First-principles data

* Pd₂AsTe (space group P6̄m2): HSE06 calculated energy gap 0.00 eV
* Pt2SbN3 (space group P21): r²SCAN calculated energy gap 0.00 eV
* K2TeBrCl5 (space group I4mm), +2.4% uniaxial strain along [100]: GW (G₀W₀@r²SCAN) calculated energy gap 3.95 eV
* Hf₂TiSiO₈ (space group Cmm2), -3% (001) biaxial strain, out-of-plane dimension fixed: HSE06 calculated energy gap 3.93 eV